First-principles data

Crystal, Case, Method, Remark, O 1s core-level shift (CLS) from the mean O binding energy in the pristine film [eV]
non-crystalline InGaZnO4 formed by cooling at 270 kelvin per picosecond, "O atom (of a hydroxyl; neighbours Zn at 2.04 Å (which has 4 O), Zn at 2.08 Å (4 O), Ga at 2.17 Å (3 O); H at 0.979 Å; 0.98 Å from the defect) at interstitial H (charge -1; as a hydroxyl; nearest metals Zn at 2.4 Å, Zn at 2.5 Å, Ga at 2.5 Å, Zn at 2.9 Å and Zn at 3.1 Å)", LAK ΔSCF on r2SCAN geometries, "a learned potential made the glass; metals trap two of the electrons, and in HSE06 such forms are almost never as stable as charge +1; without the cell's charged background, about 0.2 eV higher per unit of positive charge", 1.68